- gas-phase dissociation InCl2(dmp)⁻ → InCl2⁻ + dmp, dmp: 3-dimethylaminopropyl: ωB97M-V//ωB97X-D3(BJ) (remark: not checked against measurements) dissociation energy at 0 K 0.94 eV
- the gas-phase dissociation CHF2Cl⁺ → CHFCl⁺ + F: ωB97M-V//ωB97X-D3(BJ) (remark: not checked against measurements; may be wrong, to judge by measurements) dissociation energy at 0 K 1.53 eV
- gas-phase reaction MoCl(CO)₅⁻ → Mo(CO)₅⁻ + Cl: ωB97M-V//ωB97X-D3(BJ) (remark: not checked against measurements; far from the other functionals) dissociation energy at 0 K 4.25 eV
- the gas-phase dissociation C6HF5⁺ → C6HF4 (SMILES Fc1[c]cc(F)c(F)c1F) + F⁺, parent molecule: pentafluorobenzene: ωB97M-V//ωB97X-D3(BJ) (remark: not checked against measurements) dissociation energy at 0 K 13.40 eV
- gas-phase dissociation HfCp2F⁺ → HfCpF⁺ + Cp: ωB97M-V//ωB97X-D3(BJ) (remark: not checked against measurements) dissociation energy at 0 K 5.21 eV
- gas-phase reaction NbF₅(AsH₃)⁻ → NbF₅⁻ + AsH₃: ωB97M-V//ωB97X-D3(BJ) (remark: not checked against measurements) dissociation energy at 0 K 0.19 eV
- Cl⁻ formation from gas-phase WCl₄(NH₂)⁻ by neutral loss of WCl₃(NH₂): ωB97M-V//ωB97X-D3(BJ) (remark: not checked against measurements) dissociation energy at 0 K 2.79 eV
- O⁻ formation from gas-phase WOS⁻ by neutral loss of WS: ωB97M-V//ωB97X-D3(BJ) (remark: not checked against measurements; a ground state's spin is unsure) dissociation energy at 0 K 7.73 eV
- the gas-phase dissociation Fe(CO)3(N2)⁻ → Fe(CO)2(N2)⁻ + CO: ωB97M-V//ωB97X-D3(BJ) (remark: not checked against measurements; the double hybrid and the other functionals disagree; spin-contaminated) dissociation energy at 0 K 1.75 eV
- the gas-phase dissociation La(SH)⁺ → La + SH⁺: ωB97M-V//ωB97X-D3(BJ) (remark: not checked against measurements; an atom's spin-orbit lowering may be too small) dissociation energy at 0 K 8.57 eV
- gas-phase dissociation LaCl2(OiPr)⁺ → LaCl2 + OiPr⁺ (rearranged): ωB97M-V//ωB97X-D3(BJ) (remark: not checked against measurements) dissociation energy at 0 K 1.58 eV
- the gas-phase dissociation SiH2F(NsBu2)⁺ → SiH2F⁺ + NsBu2: ωB97M-V//ωB97X-D3(BJ) (remark: not checked against measurements) dissociation energy at 0 K 4.19 eV
- gas-phase dissociation TiCl3(OEt)⁻ → TiCl3 + OEt⁻: ωB97M-V//ωB97X-D3(BJ) (remark: not checked against measurements) dissociation energy at 0 K 4.69 eV
- the gas-phase dissociation Hf(CF3)(OMe)3⁻ → Hf(CF3)(OMe)2⁻ + OCH3: ωB97M-V//ωB97X-D3(BJ) (remark: not checked against measurements; the ion is at best metastable; a dipole-bound anion wouldn't show in this basis) dissociation energy at 0 K 4.64 eV
- gas-phase dissociation GeCl3(O2CH)⁺ → GeCl3 + O2CH⁺ (rearranged): ωB97M-V//ωB97X-D3(BJ) (remark: not checked against measurements) dissociation energy at 0 K 0.82 eV
- gas-phase dissociation Zr(tBu)Cl3⁻ → Zr(tBu)Cl2⁻ (rearranged) + Cl: ωB97M-V//ωB97X-D3(BJ) (remark: not checked against measurements; a ground state's spin is unsure; spin-contaminated) dissociation energy at 0 K 5.40 eV
- gas-phase dissociation InMeBr2⁻ → InBr2⁻ + CH3: ωB97M-V//ωB97X-D3(BJ) (remark: not checked against measurements) dissociation energy at 0 K 0.99 eV
- gas-phase reaction ZrF₄(NH₃)⁻ → ZrF₃(NH₃)⁻ + F: ωB97M-V//ωB97X-D3(BJ) (remark: not checked against measurements; the ion is at best metastable; a dipole-bound anion wouldn't show in this basis) dissociation energy at 0 K 6.18 eV
- gas-phase reaction SiF₃(OAc)⁻ → SiF₂(OAc)⁻ + F: ωB97M-V//ωB97X-D3(BJ) (remark: not checked against measurements) dissociation energy at 0 K 4.71 eV
- the gas-phase dissociation YCl3(NHMe2)⁺ (in loosely held pieces) → YCl2(NHMe2) + Cl⁺: ωB97M-V//ωB97X-D3(BJ) (remark: not checked against measurements) dissociation energy at 0 K 9.48 eV
- gas-phase dissociation Zn(OH)(acac)⁺ → Zn(OH) + acac⁺ (rearranged), acac: acetylacetonato: ωB97M-V//ωB97X-D3(BJ) (remark: not checked against measurements) dissociation energy at 0 K 3.80 eV
- gas-phase reaction SnH₃Cl⁻ → SnH₂Cl⁻ + H: ωB97M-V//ωB97X-D3(BJ) (remark: not checked against measurements) dissociation energy at 0 K 1.15 eV
- gas-phase dissociation MoPhF5⁻ → MoPhF4⁻ + F: ωB97M-V//ωB97X-D3(BJ) (remark: not checked against measurements) dissociation energy at 0 K 3.91 eV
- the gas-phase dissociation Sn(NH2)2⁻ → Sn(NH2)⁻ + NH2: ωB97M-V//ωB97X-D3(BJ) (remark: not checked against measurements) dissociation energy at 0 K 2.77 eV